Simulation summary

adsorbate-free Mo (110) facet, intact adsorbed AlMeCl2, areal coverage of 0.89 per square nanometer; r2SCAN on r2SCAN+rVV10 geometries (remark: at best metastable, as a reacted form is lower); work function of the adsorbate-covered surface: 4.57 eV
distorted, bare (100) slab of cubic TaN, intact adsorbed SiH(NMe2)3, areal coverage of 0.65 per square nanometer; r2SCAN on r2SCAN+rVV10 geometries (remark: the thin slab distorts; the surface is metastable, as it has a lower form); work function of the adsorbate-covered surface: 2.67 eV
adsorbate-free W (110) facet, reacted BuPO3H2 (split into C4H10O2P (on W) and OH (on W)), areal coverage of 0.67 per square nanometer; r2SCAN on r2SCAN+rVV10 geometries (remark: other products may be lower); work function of the adsorbate-covered surface: 4.05 eV
uncovered (111) face of CoSi₂ with a terminal silicon–cobalt–silicon trilayer, intact adsorbed SiH3(NMe2), areal coverage of 0.91 per square nanometer; r2SCAN on r2SCAN+rVV10 geometries (remark: at best metastable, as a reacted form is lower); work function of the adsorbate-covered surface: 4.04 eV
Ir(111), with a quarter layer of O in fcc hollows (2×2), intact adsorbed InCl3, coverage 0.98 per nm²; r2SCAN on r2SCAN+rVV10 geometries (remark: partly dissociated, with a bond stretched by over 18%); work function of the adsorbate-covered surface: 6.27 eV
clean TiN(100) surface, intact adsorbed HI, areal coverage of 0.86 per square nanometer; r2SCAN on r2SCAN+rVV10 geometries (remark: at best metastable, as a reacted form is lower); work function of the adsorbate-covered surface: 2.62 eV
adsorbate-free Ru (0001) facet, intact adsorbed Ru(acac)3, areal coverage of 0.63 per square nanometer; r2SCAN on r2SCAN+rVV10 geometries (remark: partly dissociated, with a bond stretched by over 18%); work function of the adsorbate-covered surface: 3.54 eV